Simulation summary

r2SCAN+SOC predicts that the (10-11) surface of Pd6Ga8Al (R-3) (11.7 Å film) has a WF of 4.41 eV.
DFT-PBEsol gives the (110) surface of orthorhombic ZrAuGa (Pnma, #62) (5.2 Å film) a WF of 4.37 eV.
DFT-PBEsol gives a film, in (100) orientation, of FeIr2Rh (about 8 Å thick ({110} on the underlying tetragonal axes), with Cr for the outermost Fe) a WF of 5.20 eV.
r2SCAN+SOC predicts that the (010) surface of monoclinic CaZr5N6 (C2/m, #12) (14.6 Å film) has a WF of 2.65 eV.